DFT results

At the optB88-vdW level, Ag3AuMg4Sb4 (space group P-43m) shows a calculated band-gap energy of 0.00 eV. According to r2SCAN+SOC, Ga2Y (space group P6/mmm) has a calculated band-gap energy of 0.00 eV. Experiment gives it a band gap of 0 eV (C32, a metal, no gap).